Simulation summary

With DFT (PBEsol), we obtain for the band of the Si-N stretch of NH2 bonded to Hf and Si (4 modes per cell) at the reacting site after the step N-HfCl3* + NH3 → N-HfCl2(NH2)* + HCl (earlier: HfCl4 binds at N-H and loses Cl as HCl) on (0001) face of beta-Si3N4 carrying 6.0 NH2 sites and 6.0 NH sites per nm² (1.5 nm² per periodic cell) (remark: such values missed their lab check in r2SCAN+rVV10; the product may have lower forms; less sure, as it couples to atoms that were held) a harmonic wavenumber (intensity-weighted mean) of 780 cm-1. With DFT (PBEsol), we obtain for the band of the wag of CH2 bonded to C and Si (mixed with the rock of CH3 bonded to C; one mode per cell) at the reacting site after the step O-H* + Si(nPr)Cl3 → O-Si(nPr)Cl2* + HCl on SiO2(101) (α-cristobalite, 4.9 single silanols/nm²) (1.6 nm² per periodic cell) (remark: such values missed their lab check in r2SCAN+rVV10; the product may have lower forms) a harmonic wavenumber of 1169 cm-1. With r²SCAN+rVV10, we obtain for the band of the torsion of OH bonded to Ga (one mode per cell) at the reacting site after the step O-H* + SiMe3(NMe2) → O-SiMe3* + HNMe2 on (OH + H)/GaAs(110) at full coverage (one OH atop each surface Ga, one H atop each surface As) (1.4 nm² per periodic cell) (remark: the product may have lower forms) a harmonic wavenumber of 390 cm-1 and a harmonic wavenumber with D in place of H of 281 cm-1. With HSE06 at r²SCAN's lattice, we obtain for a complex of a silicon-for-hafnium substitution and a tungsten-for-hafnium substitution in baddeleyite-type HfO2 (charge +1, C1 symmetry, local vibrational mode: the 2nd highest of 2, mainly a stretch of O-Si) (remark: its lab check passed, but had no case like this) a harmonic wavenumber of 878 cm-1. Calculations on the band of the Si-H stretch of SiH bonded to three Si (one mode per cell) at the reacting site after the step Ge2H6(g) → Ge2H5* + H* (at neighbouring atoms of two dimers in one row (bare Si and bare Ge)) on bare silicon (001) surface with a 2×1 reconstruction (2.4 nm² per periodic cell) with r²SCAN+rVV10 (remark: the product may have lower forms) yield a harmonic wavenumber of 2137 cm-1, an anharmonic wavenumber (Morse estimate) of 2056 cm-1 and a harmonic wavenumber with D in place of H of 1538 cm-1. Calculations on a complex of a fluorine-for-oxygen substitution and a phosphorus-for-silicon substitution in HfSiO4 in No. 141 (charge -4, C1 symmetry, local vibrational mode: the 3rd highest of 3, mostly of atoms other than the defect's P and F, in a phonon gap) with HSE06 at r²SCAN's lattice (remark: its lab check passed, but had no case like this; may lie within the host's longitudinal optical band) yield a harmonic wavenumber of 705 cm-1. With DFT (PBEsol), we obtain for the band of the scissor of CH2 bonded to C and Ir (2 modes per cell) at the reacting site after the step ZnEt* → Zn* + Et* (earlier: ZnEt2 dissociates at its bond to Et) on bare Ir(111) (1.0 nm² cell) (remark: such values missed their lab check in r2SCAN+rVV10; the product may have lower forms) a harmonic wavenumber (intensity-weighted mean) of 1341 cm-1. Calculations on the band of the antisymmetric N-C stretch of CH3 bonded to N (mixed with the rock of CH3 bonded to N; one mode per cell) at the reacting site before the step NMe2* → MeN=CH2* + H* (earlier: NMe2 is adsorbed alone) on adsorbate-free Ru(0001) (1.0 nm² per periodic cell) with r²SCAN+rVV10 (remark: such values missed their lab check in r2SCAN+rVV10) yield a harmonic wavenumber of 1133 cm-1.